Computed values

BeZn2Se2Te(11-20) slab (space group P3m1), thickness t = 4.0 Å
functional: CHGNet 0.3.0 (machine-learned potential)
surface formation energy: 0.23 J/m^2